Formula; Case; Theory; Remark; Log10 of the uptake rate on W(110) over that on Si3N4 (150 °C); Log10 of the uptake rate on W(110) over that on Si3N4 (250 °C); Log10 of the uptake rate on W(110) over that on Si3N4 (350 °C)
bare W(110) versus amorphous Si3N4 with 4.3 NH2 and 4.3 NH per nm²; "initial uptake of tetrakis(dimethylamido)hafnium after the inhibitor butyl(dimethylamino)dimethylsilane (100 Pa; a full layer wherever it stays), precursor at 10 Pa"; transition-state theory on optB88-vdW//r²SCAN+rVV10 (no better than guessing on published processes); "r2SCAN+rVV10 missed its lab check on sticking probabilities; first steps on ideal surfaces, not a film's selectivity; one patch of a glass that a learned potential made; the slab has a lower form; this approach missed its lab check on selectivity; uptake on W(110) may be too high"; -14.2; -11.9; -10.0